r2SCAN predicts that K2InBiBr6 (R3, #146) has a volume per atom of 38.9 Å^3/atom.